Computed values

## Cs16SeCl11Br4 [C2/m]
DFT-PBEsol results
highest spin moment of any atom: 0.842 Bohr magnetons

## Tl2ReCl6 [Fm-3m]
LAK results
remark: not the ground state
highest spin moment of any atom: 2.606 Bohr magnetons

## wolframite-type FeMoO4(001) surface, film thickness 4.9 Å
HISS results
highest spin moment of any atom: 3.428 Bohr magnetons

## VSiSb(100) surface [P4/nmm], film thickness 3.5 Å
DFT (r2SCAN) results
highest spin moment of any atom: 1.929 Bohr magnetons

## K2MoO3S [C2/m], neutral Mo_i, calculated in a cell of 28 atoms
DFT (r2SCAN) results
remark: doubtful: two programs disagree under PBEsol
highest spin moment of any atom: 1.201 Bohr magnetons

## hexagonal TbH3O3 [P63/m]
hybrid DFT (HSE06) results
highest spin moment of any atom: 5.944 Bohr magnetons

## AgAlO2 [P6_3/mmc], Ru_Ag, 1 of 8 replaced
DFT (r2SCAN) results
remark: doubtful
highest spin moment of any atom: 1.864 Bohr magnetons

## KPuCO5 [P63/mmc], neutral O vacancy (1-fold site), 48-atom cell
DFT-PBEsol results
remark: doubtful
highest spin moment of any atom: 3.450 Bohr magnetons

## quadruple perovskite YMn3Al4O12, Cd_Mn, 1 of 6 replaced
LDA+U results
remark: not the ground state
highest spin moment of any atom: 3.901 Bohr magnetons

## TiVO4(110) surface [Pmma], film thickness 4.0 Å
HISS results
highest spin moment of any atom: 0.798 Bohr magnetons

## CuB2SnO6 [P-1]
SOGGA11 results
highest spin moment of any atom: 0.677 Bohr magnetons

## Mg4VO5 [I4/m], (001) surface, 6.4 Å film
DFT (r2SCAN) results
remark: not the ground state
highest spin moment of any atom: 2.393 Bohr magnetons

## Ta2Ru3Si2 [R3m], neutral Si-on-Ru antisite (site 1 of 3), 28-atom cell
TPSS results
highest spin moment of any atom: 0.002 Bohr magnetons

## L12 MnPd3 [Pm-3m], (111) surface, 8.9 Å film
DFT-PBEsol results
highest spin moment of any atom: 4.114 Bohr magnetons

## orthorhombic BeSiN2, Mo_Si, 1 of 8 replaced
r2SCAN+D3(BJ)-ATM results
remark: doubtful: the result may have an error that comes from the set-up or the analysis
highest spin moment of any atom: 1.095 Bohr magnetons

## Sr15TaO16 [Im-3m]
DFT-PBEsol results
remark: doubtful
highest spin moment of any atom: 0.089 Bohr magnetons

## O′3-type Na3SbCo2O6(010) surface, film thickness 4.5 Å
HISS results
highest spin moment of any atom: 2.586 Bohr magnetons

## AgMnInTe3 [P1]
DFT-PBEsol results
highest spin moment of any atom: 4.132 Bohr magnetons

## YNiF5(110) surface [C2/c], film thickness 10.1 Å
hybrid DFT (HSE06) results
remark: not the ground state
highest spin moment of any atom: 1.788 Bohr magnetons

## CsRbHgTe [F-43m], Sb substituting for Te, 1 in 8
TASK results
remark: doubtful: differences from other cells or methods may come from unequal k-meshes, smearings or other settings
highest spin moment of any atom: 0.296 Bohr magnetons

## FrCdCl3 [Pm-3m], Li_Cd, 1 of 8 replaced
AM05+U results
highest spin moment of any atom: 0.036 Bohr magnetons

## Cu6MnO8 [I4/mmm], Bi_Cu, 1 of 12 replaced
DFT-PBEsol results
remark: doubtful: the result may have an error that comes from the set-up or the analysis
highest spin moment of any atom: 3.429 Bohr magnetons

## YFeF6 [C2/m]
r2SCAN+rVV10 results
highest spin moment of any atom: 4.162 Bohr magnetons

## RhCoZnAl(110) surface [F-43m], film thickness 6.2 Å
DFT (LDA) results
highest spin moment of any atom: 0.696 Bohr magnetons

## Sc4AlN5 [I4/m], neutral Sc vacancy, 30-atom cell
WC results
highest spin moment of any atom: 0.296 Bohr magnetons

## beta-UNiO4
DFT (r2SCAN) results
highest spin moment of any atom: 1.651 Bohr magnetons

## Fe2RhPd [P4/mmm], neutral Rh_Fe, calculated in a cell of 32 atoms
hybrid DFT (HSE06) results
highest spin moment of any atom: 3.771 Bohr magnetons

## Eu2OI2 [Ibam]
SOGGA results
highest spin moment of any atom: 6.622 Bohr magnetons

## CuCr2Te4 [I4_1/amd], Fe_Cu, 1 of 4 replaced
r2SCAN+rVV10 results
highest spin moment of any atom: 3.452 Bohr magnetons

## Cs2MnBr6, (111) film, about 12 Å thick (on the ordered crystal's own axes), with Rb for the outermost Cs
DFT (r2SCAN) results
highest spin moment of any atom: 3.261 Bohr magnetons

## orthorhombic perovskite KNbO3, C_O (6-fold site), 1 of 18 replaced
DFT-PBEsol results
remark: doubtful: differences from other cells or methods may come from unequal k-meshes, smearings or other settings
highest spin moment of any atom: 1.015 Bohr magnetons

## KMnSbCl6 [P312]
PBEsol+U results
highest spin moment of any atom: 4.487 Bohr magnetons